DFT results

scalar-relativistic r2SCAN gives an isolated pair of neutral Ni atoms (lowest electronic state found, relative to the separate atoms) (remark: not checked against measurements) an energy relative to the separated atoms at R = 0.6 Å of 625.0 eV, an energy relative to the separated atoms at R = 0.7 Å of 354.0 eV, an energy relative to the separated atoms at R = 0.8 Å of 211.8 eV, an energy relative to the separated atoms at R = 0.9 Å of 126.1 eV, an energy relative to the separated atoms at R = 1 Å of 74.62 eV and an energy relative to the separated atoms at R = 1.1 Å of 43.86 eV.

r2SCAN-D4//ωB97X-D3(BJ) gives the gas-phase dissociative electron attachment e⁻ + SnCl3(SMe) → SnCl2(SMe)⁻ + Cl (remark: not checked against measurements) a minimum energy thermochemically required for the reaction at 0 K of 0.00 eV.

PBEsol ΔSCF on r2SCAN+rVV10 geometries gives a C atom (in C5H16NSi2; bonded to 3 H and Si; one of 5 alike) of reacted SiMe3(NHSiMe3) (split into C5H16NSi2 (on W) and CH3 (on W)) on clean (110) surface of tungsten (coverage 0.88 per nm²) (remark: not checked against measurements; other products may be lower) a core-level C 1s binding-energy shift (relative to C bonded to 3 H and Si in gaseous SiMe3(NHSiMe3), after adding the adsorbate-free surface's work function) of -0.82 eV.

PBEsol gives sphalerite-type Al0.67Sc0.33N with In occupying 16.7% of the cation sublattice (stress-free, one quasi-random Al24Sc16In8N48 cell) (remark: not checked against measurements) an energy referenced to the wurtzite polymorph of 84.5 meV per formula unit.

HSE06 gives Cl on an outer site of N in free-standing monolayer MoSi2N4 a q at E_F = E_VBM + E_g/2 of 0.00 e, a highest thermodynamically stable charge state of 0.00 e and a most negative stable charge state of -1 e.

RPBE//rev-vdW-DF2 gives the reaction Mo(CH2CHCH2)Cp(CO)2* → Mo(cyclo[CCHCHCHCH])(CH2CHCH2)(CO)2* + H* on Mo(110) precovered with 1.7 CH2CHCH2 per nm² (1.75 nm² cell) a transition-state level on the energy profile, with the gas-phase reactant as zero of -0.29 eV and a transition-state destabilization relative to the clean surface, both energies referenced to the gas (positive = less stable) of 0.76 eV.

scalar-relativistic CCSD(T) predicts that a free pair of neutral vanadium and lutetium atoms (lowest electronic state found, relative to the separate atoms) (remark: not checked against measurements; less sure, as one determinant describes the pair poorly) has an energy relative to the separated atoms at R = 1.8 Å of 1.860 eV.

HSE06 predicts that the Σ9 (114)[1-10] symmetric tilt grain boundary in diamond-cubic C (remark: not checked against measurements; a lower structure may exist) has a separation work of 8.26 J/m2.